Simulation summary

Compound  Symmetry  System  Theory  Effective mass of electrons [m0]
Sn3PtSe8  C2/m  -  vdW-DF-cx  0.33
KNaNbO6Ta  Pmmm, No. 47  -  GGA-PBEsol  0.39
AlGa2N4Y  Cmm2, No. 35  -  BLYP  0.21
r-boron nitride  -  2D sheet, 4 monolayers  LDA  0.48
AsBiCs2Pd  Amm2, No. 38  -  GGA-PBE  0.31
NaH  Fm-3m  -  GGA-PBE  0.48
ZnIn2TeSe3  Cm  -  PBE+D3(BJ)  0.09
Al2N3Sc  Cc, No. 9  -  GGA-PBE  0.89
F8GeSn3  C2, No. 5  -  r²SCAN+rVV10  0.78
Cd2Mg2Se3Te  C2, No. 5  -  GGA-PBEsol  0.13
Cs2HgSTe  Pmc21, No. 26  -  PBE+D3(BJ)  0.49
1T-germanium diiodide  -  2D sheet, 4 monolayers  rSCAN  0.23